{"formula": "baddeleyite (zirconia)", "case": "Y-Ta pair (Y_Zr–Ta_Zr), charge +1, spin 1/2, about C1 symmetry, nucleus: O with 3 Zr at 2.07 to 2.18 Å, 2.68 Å from the atom with the most spin", "xc": "PBEsol on HSE06 geometries", "a_iso(¹⁷O) [MHz]": -6.56, "anisotropic part b of the ¹⁷O hyperfine interaction (A∥ = a_iso + 2b) [MHz]": -13.9, "¹⁷O NQCC [MHz]": 1.09, "Voronoi atomic spin population ρ [electrons]": 0.090}
{"formula": "hexagonal lanthanum oxide", "case": "vanadium substituting for La, charge +1, spin 1/2, about Cs symmetry, nucleus: O with 1 V at 1.86 Å and 3 La at 2.56 to 2.62 Å, 1.86 Å from the atom with the most spin", "xc": "r²SCAN on HSE06 geometries", "remark": "in a test radical the isotropic part was over 25% off the all-electron value", "a_iso(¹⁷O) [MHz]": -4.42, "anisotropic part b of the ¹⁷O hyperfine interaction (A∥ = a_iso + 2b) [MHz]": -8.94}
{"formula": "corundum (alumina)", "case": "Zr-Si pair (Zr_Al–Si_Al), charge -1, spin 1/2, about C1 symmetry, nucleus: O with 1 Si at 1.75 Å and 3 Al at 1.87 to 2.13 Å, 3.58 Å from the atom with the most spin", "xc": "r²SCAN on HSE06 geometries", "remark": "this charge is never the stable one; in a test radical the isotropic part was over 25% off the all-electron value", "a_iso(¹⁷O) [MHz]": -12.7, "anisotropic part b of the ¹⁷O hyperfine interaction (A∥ = a_iso + 2b) [MHz]": -1.17}
{"formula": "β-Ga2O3", "sg": "C2/m", "case": "Be on Ga's site next to F on O's site, charge +1, spin 1/2, on the Ga site with 4 O at a mean 1.84 Å and the O site with 3 Ga at a mean 1.91 Å, about C1 symmetry, nucleus: O with 1 Be at 1.74 Å and 2 Ga at 1.93 to 2.13 Å, with the most spin", "xc": "PBEsol on HSE06 geometries", "a_iso(¹⁷O) [MHz]": -34.6, "anisotropic part b of the ¹⁷O hyperfine interaction (A∥ = a_iso + 2b) [MHz]": -83.9, "¹⁷O NQCC [MHz]": -5.42, "Voronoi atomic spin population ρ [electrons]": 0.548}
{"formula": "magnesium oxide", "case": "Cu substituting for Mg, charge 0, spin 1/2, about D4h symmetry, nucleus: O with 1 Cu at 2.03 Å and 5 Mg at 2.11 to 2.17 Å, 2.03 Å from the atom with the most spin, mean of 2 alike", "xc": "DD-PBE0 on HSE06 geometries", "a_iso(¹⁷O) [MHz]": -36.9, "anisotropic part b of the ¹⁷O hyperfine interaction (A∥ = a_iso + 2b) [MHz]": -11.2, "¹⁷O NQCC [MHz]": -2.51, "Voronoi atomic spin population ρ [electrons]": 0.059}
{"formula": "monoclinic hafnium oxide", "sg": "P2_1/c, #14", "case": "Mg-C pair (Mg_Hf–C_O), charge -1, spin 1/2, on the O site with 3 Hf at a mean 2.08 Å, about C1 symmetry, nucleus: O with 4 Hf at 2.11 to 2.28 Å, 2.54 Å from the atom with the most spin", "xc": "DD-PBE0 on HSE06 geometries", "remark": "this charge is never the stable one", "a_iso(¹⁷O) [MHz]": -15.8, "anisotropic part b of the ¹⁷O hyperfine interaction (A∥ = a_iso + 2b) [MHz]": -4.53, "Voronoi atomic spin population ρ [electrons]": 0.034}
{"formula": "hexagonal germanium dioxide", "case": "F-F pair (F_O–F_O), charge -1, spin 1/2, about C1 symmetry, nucleus: O with 2 Ge at 1.72 to 1.82 Å, 1.82 Å from the atom with the most spin, the higher in isotropic coupling's size of 2 such", "xc": "r²SCAN on HSE06 geometries", "remark": "this charge is never the stable one; in a test radical the isotropic part was over 25% off the all-electron value", "a_iso(¹⁷O) [MHz]": -112, "anisotropic part b of the ¹⁷O hyperfine interaction (A∥ = a_iso + 2b) [MHz]": -6.97}
{"formula": "ordered Hf0.5Zr0.5O2", "sg": "Pc, #7", "case": "N-La pair (N_O–La_Zr), polar orthorhombic phase, Hf and Zr in alternate (001) planes, charge +1, spin 1/2, on the O site with 2 Hf and 2 Zr at a mean 2.19 Å, about C1 symmetry, nucleus: O with 2 Hf at 2.15 to 2.36 Å and 2 Zr at 2.20 to 2.36 Å, 2.54 Å from the atom with the most spin", "xc": "r²SCAN on HSE06 geometries", "remark": "in a test radical the isotropic part was over 25% off the all-electron value", "a_iso(¹⁷O) [MHz]": -19.2, "anisotropic part b of the ¹⁷O hyperfine interaction (A∥ = a_iso + 2b) [MHz]": -8.04}
{"formula": "zircon-type ZrSiO4", "case": "N substituting for O, charge +2, spin 1/2, about C1 symmetry, nucleus: O with 1 Si at 1.60 Å and 2 Zr at 2.16 to 2.32 Å, 2.8 Å from the atom with the most spin", "xc": "r²SCAN on HSE06 geometries", "remark": "a lower, rearranged state exists; in a test radical the isotropic part was over 25% off the all-electron value", "a_iso(¹⁷O) [MHz]": -4.99, "anisotropic part b of the ¹⁷O hyperfine interaction (A∥ = a_iso + 2b) [MHz]": -5.56}
{"formula": "hafnon (hafnium silicate)", "case": "vanadium substituting for Hf, charge -1, spin 1, about Cs symmetry, nucleus: O with 1 Si at 1.62 Å, 1 V at 2.16 Å and 1 Hf at 2.21 Å, 2.16 Å from the atom with the most spin", "xc": "DD-PBE0 on HSE06 geometries", "a_iso(¹⁷O) [MHz]": 1.21, "anisotropic part b of the ¹⁷O hyperfine interaction (A∥ = a_iso + 2b) [MHz]": 0.53, "¹⁷O NQCC [MHz]": 3.20, "Voronoi atomic spin population ρ [electrons]": 0.017}
{"formula": "cubic yttrium oxide", "case": "F-F pair (F_O–F_O), charge +1, spin 1/2, about C1 symmetry, nucleus: O with 4 Y at 2.19 to 2.33 Å, 2.19 Å from the atom with the most spin", "xc": "PBEsol on HSE06 geometries", "remark": "this charge is never the stable one", "a_iso(¹⁷O) [MHz]": -13.9, "anisotropic part b of the ¹⁷O hyperfine interaction (A∥ = a_iso + 2b) [MHz]": -1.71, "¹⁷O NQCC [MHz]": -0.80, "Voronoi atomic spin population ρ [electrons]": 0.044}